Simulation summary

Crystal & Symmetry & System & Functional & Theoretical band gap [eV] \\
\hline
ScGe & Cmcm, No. 63 & +4.5% [001]/[100] shear strain & r2SCAN+SOC & 0.00 \\
Mg3Cu3In & R-3m, No. 166 & using the Mg3Rh3In cell parameters & r2SCAN & 0.00 \\
SnSi2Ge4C & Pm, No. 6 & - & HSE06 & 0.00 \\
Pd9AlIn2 & Immm & - & HSEsol & 0.00 \\
YCuSnS3 & P2_1/m, No. 11 & - & SG4 & 1.09 \\
Ti2Sn & P6_3/mmc, No. 194 & (0001)-plane biaxial strain: +1.5% & PBEsol & 0.00 \\
W2N & P6_3/mmc, No. 194 & (10-10)-plane biaxial strain: +1.5% & HSE06 & 0.00 \\
Ti2Ge5C7 & R3m, No. 160 & using the Ti2Si5C7 cell parameters & TASK & 1.23 \\
antiperovskite Sr3SnO & Pm-3m, No. 221 & (001)-plane biaxial strain: -2.4% & HSEsol & 0.00 \\
CsPSSe2 & Immm, No. 71 & -0.8% axial strain in the [100] direction & HSE06 & 2.37 \\
Mg2Zn2S3Se & P3m1 & - & HSE12s & 3.09 \\
ordered HfAuIn0.75Ga0.25 & P-43m, No. 215 & - & PBEsol & 0.41 \\